Calculated properties

At the PBEsol on HSE06 geometries level, the model's only Zn atom bonded to five O in the amorphous InGa3Zn2O8 in a stack of amorphous Al2O3 film on amorphous InGa3Zn2O8 (remark: atoms' shifts narrowly missed their lab check; one small model of the interface) shows an initial-state Zn 2p core-level shift relative to the mean line inside amorphous InGa3Zn2O8 of 0.05 eV.